DFT results

SiO2 on Si0.75Ge0.25(001) biaxially strained to the Si lattice constant, Ge atom (bonded to 3 Si at 2.34 to 2.38 Å and 1 Ge at 2.42 Å; 2.4 Å from the defect's centre; 4.8 Å into the Si0.75Ge0.25 from the interface) at a Si vacancy (charge -1; spin moment 1 μB; 3.4 Å into the Si0.75Ge0.25 from the interface) in a stack by PBEsol ΔSCF on HSE06 geometries (remark: atoms' shifts narrowly missed their lab check; one small model of the interface; the alloy is an ordered stand-in; atoms move off their sites; a bond of the stack has broken; the defect has rebonded away from its first site) → Ge 2p initial-state shift referenced to the same atom without the defect -0.35 eV, Ge 2p ΔBE, final-state part (with defect minus without, same atom) -0.03 eV